Calculated properties

According to PBEsol, Sr$_{2}$HfZrO$_{6}$ [No. 124] has a static dielectric constant of 41.7.
According to LDA, La2GaAlO6 [R-3] has a static dielectric constant of 28.7.
At the PBE level, ZnCdSn$_{2}$O$_{6}$ [No. 146] (remark: doubtful) shows a static dielectric constant of 15.4.
According to PBE, zinc blende beryllium sulfide has a static dielectric constant of 7.3.